First-principles data

Compound & Space group & Case & Theory & Remark & Result \\
\hline
Mg$_{5}$In$_{4}$Al & P4/mmm & (101) surface plane, 9.4 Å film & r2SCAN & - & specific surface energy 0.72 J/m² \\
Na$_{2}$SO$_{3}$ & P-3 & neutral vacant sodium site (Va$_{\mathrm{Na}}$) (site 3 of 3), 36-atom cell & LDA & - & net spin magnetization integrated over the cell 1 μB; maximum site-projected spin moment 0.437 μB \\
InSbTe3 & Pnma & sheet, 4 layers & HISS & - & EA 4.35 eV \\
Ti5CrN6 & C2/m & - & r2SCAN & not the ground state; doubtful & formation enthalpy -1.74 eV/atom \\
TlSe-type InGaTe$_{2}$ & - & (100) surface plane, 16.5 Å film & r2SCAN & - & EA 4.84 eV \\
Y$_{2}$RuPt$_{3}$Ga$_{4}$ & P-4m2 & neutral vacant gallium site (Va$_{\mathrm{Ga}}$) (site 1 of 3), 30-atom cell & PBEsol & - & average displacement of first-nearest-neighbor atoms away from the defect site -0.645 Å; maximum host-atom displacement 0.660 Å \\
KIrF$_{6}$ & - & (11-20)-oriented film, about 8 Å thick (on the ordered crystal's own axes) & LDA & - & work function Φ 7.37 eV \\
Zr$_{6}$FeGa$_{2}$ & P-62m & substitutional lead on the gallium site (Pb$_{\mathrm{Ga}}$), 1 in 6 & HISS & - & electronic density of states near the Fermi level (within about 0.4 eV) 0.760 states/eV per atom \\
AgIn5 & Cmmm & (010) surface, 19.6 Å film & HSE06 & - & work function Φ 4.10 eV \\
MgCd$_{3}$AsSe$_{2}$I & P1 & - & r2SCAN & - & formation enthalpy -0.74 eV/atom \\
Fe4CoGa2 & R-3m & (0001) surface, 17.4 Å film & PBEsol & - & electronic density of states near the Fermi level (within about 0.2 eV) 0.862 states/eV per atom; spin polarisation in the vicinity of the Fermi level -24.16 %; maximum site-projected spin moment 2.661 μB \\
In5GaAs2Sb4 & C2 & (100) surface, 6.7 Å film & LDA & - & EA 4.61 eV \\
Y$_{3}$Pt$_{2}$Ga$_{4}$ & C2/m & (001) surface plane, 15.4 Å film & r2SCAN & - & electronic density of states near the Fermi level (within about 0.2 eV) 0.514 states/eV per atom \\
CsPbBr$_{3}$ & R-3c & substitutional gallium on the lead site (Ga$_{\mathrm{Pb}}$), 1 in 6 & MACE-MPA-0 (machine-learned potential) & - & substitution energy E$_{sub}$ 0.93 eV \\
La2Pd4BiSb3 & P-4m2 & neutral Sb interstitial, 30-atom cell, from the pure elements & optPBE-vdW & doubtful: it includes the strain energy of another functional's geometry & defect formation energy 2.18 eV \\
CrPd$_{2}$Au$_{6}$ & C2/m & - & TASK & not the ground state & net magnetization 0.49 Bohr magnetons per atom \\